pristine Mo(110), surface Mo atom (bonded to 10 Mo, and to 2 Cl of the adsorbate; 0.2 Å above the adsorbate-free surface's top heavy atom) beside the adsorbed product of the step WCl4* → WCl3* + Cl* (earlier: WCl5 dissociates at its bond to Cl), at a coverage of 0.89/nm²
functional: r²SCAN on r²SCAN+rVV10 geometries
remark: the product may have lower forms
net Bader charge of the molybdenum atom in the ground state: 0.25 e
Bader charge on Mo in the core-hole state, including the charge of the hole: -0.18 e